compound; theory; remark; result
Fd-3m LuIr2(110) on Fm-3m Na2S(110), fit 2; r²SCAN+rVV10 with HSE06 band edges; this method failed a lab check: a barrier's change between two metals on one substrate; "n-type Schottky barrier height 0.779 eV; p-type Schottky barrier height 2.81 eV"
triclinic In4Sn3O12 (001) covered by monoclinic As2Te3 (001); r²SCAN+rVV10 with HSE06 band edges; -; "valence band offset (As2Te3 relative to In4Sn3O12) 2.97 eV; conduction band offset (As2Te3 relative to In4Sn3O12) 0.853 eV"